Ca₂BaTe₃ in P3̄m1, #164; r2SCAN with the gap of HSE06, with independent particles; Im(ñ) of the film at 532 nm 0.00; film n at 532 nm 2.64
GeSe₂ in I4̄2d, #122; r2SCAN with the gap of HSE06, with independent particles; Im(ñ) of the film at 532 nm 0.00; film n at 532 nm 2.88
LaAgTi2O6 in R32; r2SCAN with the gap of HSE06, with independent particles; Im(ñ) of the film at 532 nm 0.00; film n at 532 nm 2.53